First-principles data

monoclinic BiNaP₂Se₆ in P2₁, No. 4, (001) in-plane biaxial strain of +0.5% by GLLB-SC => calculated band gap 2.9 eV
Ni5Te8 in P-3m1, -0.8% biaxial strain in the (11-20) plane by PET-OMat-S (machine-learned potential) => energy relative to the unstrained cell 0.876 meV/atom, mean in-plane stress, positive in tension -0.832 GPa
tetragonal Ag₂KSbTe₄ in I-42m, No. 121 by DFT (PBEsol) => volume 35 Å³/atom
cubic gadolinium osmium germanide Gd₄Os₇Ge₆ in Im-3m, No. 229 by PBE+U => volume 18 Å³/atom
hexagonal La2O3 in P-3m1, -0.75% biaxial strain in the (10-10) plane by HSE06@PBE => calculated band gap 5.7 eV; vs measured: unstrained La2O3 (P-3m1): band gap = 5.7 eV
monoclinic Pd-Ni compound Pd₃Ni₅ in Pm, No. 6 by DFT (PBEsol) => lattice constant a 4.481 Å, lattice constant b 2.614 Å, lattice constant c 8.335 Å, density 10.42 g/cm³, mean distance to the nearest neighbour 2.479 Å, β of the conventional cell 90.29 °
monoclinic tantalum niobium oxide TaNbO₅ in P2/m, No. 10 by MS2 (remark: doubtful) => mean electron mass 0.68 m_e
tetragonal barium tin titanium oxide Ba₂SnTiO₆ in P4/mmm, No. 123 by DFT (PBEsol) => volume 13 Å³/atom
trigonal indium gallium phosphide InGaP₂ in P3m1, No. 156, (0001) in-plane biaxial strain of +2.4%, no out-of-plane cell relaxation by PET-MAD-S 1.6 (machine-learned potential) => lowest optical phonon at the zone centre (negative if imaginary) 68.96 cm⁻¹
niobium telluride NbTe₂, sheet by DFT (PBEsol) => work function 5.0 eV
orthorhombic manganese iron cobalt boride MnFe₂CoB₂ in Cmm2, No. 35 by SevenNet-l3i5 (machine-learned potential) => volume 9 Å³/atom
PdNi3Si4 in Amm2 by DFT-LDA => density of states within about 0.2 eV of the Fermi level 0.275 states/eV per atom
rhombohedral CGe₄Si₃Sn₂ in R3m, No. 160, under 6 GPa pressure by PET-OMAD-S (machine-learned potential) => volume 20 Å³/atom
tetragonal Co-Cu compound CoCu in I4₁/amd, No. 141 by DFT (PBE) => net moment 0.8 μB/atom
NaY3S3TeSe in P-6 by r2SCAN meta-GGA => calculated smallest direct gap 1.713 eV
monoclinic lithium tantalum oxide Li₅TaO₅ in C2/m, No. 12 by DFT (PBEsol) (remark: doubtful) => mean electron mass 0.95 m_e
rhombohedral zinc manganese oxide ZnMn₃O₇ in R-3, No. 148, (0001) in-plane biaxial strain of +1% by DFT (PBEsol) => volume 11 Å³/atom
tetragonal AgSbSe₂ in P4/mmm, No. 123, +1.5% uniaxial strain parallel to [110] by r²SCAN+D4 => density of states within about 0.2 eV of the Fermi level 0.271 states/eV per atom, mean Fermi velocity 4.055 10⁵ m/s, energy relative to the unstrained cell 1.639 meV/atom, uniaxial stress, positive in tension 1.475 GPa
Mg2CdHgTe4 in Cm, +2% biaxial strain in the (010) plane by GLLB-SC => calculated band gap 1.6 eV
tetragonal hafnium ruthenium palladium silicide HfRuPdSi₂ in I-4m2, No. 119, using the HfRuNiSi₂ cell parameters by DFT (PBEsol) => mean distance to the nearest neighbour 2.398 Å, mean distance from the Pd site to its 4 nearest neighbours 2.326 Å
trigonal cadmium manganese telluride CdMnTe₂ in P3m1, No. 156 by DFT-LDA (remark: not the ground state; doubtful: the gap is so narrow that the bands may be inverted) => hole mass (harmonic mean over directions) 0.212 m_e
CdZnO2 in P3m1, on the lattice of MgZnO2 by revPBE (remark: without LO-TO splitting) => top optical phonon 611 cm-1
rhombohedral Bi in R-3m by DFT (PBE) (remark: doubtful) => density of states within about 0.2 eV of the Fermi level 0.070 states/eV per atom
monoclinic lead hafnium titanium oxide Pb₃HfTi₂O₉ in Cm, No. 8 by DFT-LDA => mean electron mass 0.80 m_e
tetragonal Bi₂O₂Se in I4/mmm, No. 139, (110) in-plane biaxial strain of +1.6% by RPBE => energy relative to the unstrained cell 4.138 meV/atom, mean in-plane stress, positive in tension 1.956 GPa
Al8Te4Se3S in P3m1, -3.6% biaxial strain in the (0001) plane by DFT-LDA => calculated smallest direct gap 1.193 eV
monoclinic hafnium titanium niobium nitride Hf₂Ti₂NbN₅ in Cm, No. 8, +2% uniaxial strain parallel to [001] by DFT (PBEsol) => volume 11 Å³/atom
Si5C3 in Cm, -0.8% biaxial strain in the (001) plane by GFN1-xTB (tight binding) => energy relative to the unstrained cell 1.602 meV/atom, mean in-plane stress, positive in tension -2.222 GPa
NbWC in P3m1, +0.5% uniaxial strain along [11-20] by PET-OMAD-S (machine-learned potential) => volume 13 Å³/atom
cubic perovskite O₃PbTi by vdW-DF => shear modulus (Hill average) 89.39 GPa, Young's modulus (Hill average) 227.2 GPa, elastic constant C11 263.9 GPa, elastic constant C12 115.8 GPa, elastic constant C44 101.4 GPa; vs measured: C11 = 234 GPa (cubic paraelectric, 783 K), C44 = 62 GPa (cubic paraelectric, 783 K); O3PbTi (P4mm): Young's modulus = 81 GPa (298 K)
rhombohedral perovskite KNbO₃ by DFT (PBEsol) => bulk modulus 133 GPa; vs measured: KNbO3 (perovskite, Amm2): bulk modulus = 138 GPa
monoclinic tungsten molybdenum oxide WMoO₆ in P2₁, No. 4 by DFT (PBEsol) => calculated band gap 1.4 eV